| Compound | Theory | Shortest interatomic distance across the interface [Å] | Interface dipole [eV] |
|---|---|---|---|
| film of Fm3̄m Cu(110) on Cmcm Sr₂Ta₂O₇(010) | r²SCAN+rVV10 | 2.08 | 1.27 |